First-principles data

Crystal & Symmetry & Method & Result \\
\hline
CaFeTeO6 & P-31c & r²SCAN+U & electron density of states mass 1.5 m_e; effective density of conduction states at 300 K 4.6e+19 per cm³; distance to the next conduction band of its spin 0.00 eV; distance to the conduction bottom of the other spin 1.26 eV; hole mass 4.5 m_e; hole density of states mass 3.0 m_e \\
Ga2TeSeS & Cc & r²SCAN+rVV10 & electron density of states mass 0.36 m_e; effective density of conduction states at 300 K 5.4e+18 per cm³; distance to the next conduction band 0.00 eV; hole mass 1.1 m_e; hole density of states mass 2.1 m_e; effective density of valence states at 300 K 7.9e+19 per cm³ \\
C19H15F3N2 & P-1 & r²SCAN+rVV10 & electron density of states mass 5.7 m_e; effective density of conduction states at 300 K 3.4e+20 per cm³; distance to the next conduction band 0.01 eV; hole mass 8.5 m_e; hole density of states mass 6.7 m_e; effective density of valence states at 300 K 4.4e+20 per cm³ \\
Tb5As2O10Cl & C2/m & r²SCAN & electron density of states mass 1.6 m_e; effective density of conduction states at 300 K 5.1e+19 per cm³; distance to the next conduction band 0.27 eV; hole mass 5.3 m_e; hole density of states mass 11 m_e; effective density of valence states at 300 K 9.2e+20 per cm³ \\
PuO(OH) & P2_1/m & r²SCAN & electron density of states mass 28 m_e; effective density of conduction states at 300 K 3.7e+21 per cm³; distance to the next conduction band of its spin 0.02 eV; hole mass 22 m_e; hole density of states mass 18 m_e; effective density of valence states at 300 K 2e+21 per cm³ \\
RbMn(SO4)2 & C2/m & r²SCAN+U & electron density of states mass 24 m_e; effective density of conduction states at 300 K 3e+21 per cm³; distance to the next conduction band of its spin 2.31 eV; hole mass 7.0 m_e; hole density of states mass 8.6 m_e; effective density of valence states at 300 K 6.3e+20 per cm³ \\
SrLaAl3O7 & Cmm2 & r²SCAN & electron density of states mass 0.50 m_e; effective density of conduction states at 300 K 8.9e+18 per cm³; distance to the next conduction band 0.44 eV; hole mass 6.2 m_e; hole density of states mass 7.9 m_e; effective density of valence states at 300 K 5.5e+20 per cm³ \\
MgNb2Ir3Sb3 & Cc & r²SCAN & electron density of states mass 0.59 m_e; effective density of conduction states at 300 K 1.1e+19 per cm³; distance to the next conduction band 0.68 eV; hole mass 1.9 m_e; hole density of states mass 4.9 m_e; effective density of valence states at 300 K 2.7e+20 per cm³ \\
C8H6N2 & P2_12_12_1 & r²SCAN+rVV10 & electron density of states mass 14 m_e; effective density of conduction states at 300 K 1.3e+21 per cm³; distance to the next conduction band 0.00 eV; hole mass 3.9 m_e; hole density of states mass 4.2 m_e; effective density of valence states at 300 K 2.1e+20 per cm³ \\
In3(PO4)2 & I-43d & r²SCAN & electron density of states mass 3.5 m_e; effective density of conduction states at 300 K 1.6e+20 per cm³; distance to the next conduction band 0.00 eV; hole mass 3.9 m_e; hole density of states mass 4.7 m_e; effective density of valence states at 300 K 2.6e+20 per cm³ \\
ZnTeO4 & P2/c & r²SCAN & electron density of states mass 0.27 m_e; effective density of conduction states at 300 K 3.6e+18 per cm³; distance to the next conduction band 2.97 eV; hole mass 2.4 m_e; hole density of states mass 3.1 m_e; effective density of valence states at 300 K 1.4e+20 per cm³ \\
KNaCmF6 & P-3 & r²SCAN & electron density of states mass 4.7 m_e; effective density of conduction states at 300 K 2.6e+20 per cm³; distance to the next conduction band of its spin 0.00 eV; distance to the conduction bottom of the other spin 3.01 eV; hole mass 15 m_e; hole density of states mass 9.2 m_e \\